Calculated properties

| compound | symmetry | system | theory | computed band-gap energy [eV] |
|---|---|---|---|---|
| RhClI₂ | C2/m | - | HSE06+D3 | 2.02 |
| InGaTe (112̄0) | P3m1 | 8.3 Å film | HSE06 | 0.00 |